First-principles data

PBE run on trigonal Te (P3121), (0001) surface, 6.0 Å film finished: E_surf = 0.19 J/m^2
r2SCAN run on Pb7S6Se (C2/m), (100) surface, 8.6 Å film finished: E_surf = 0.42 J/m^2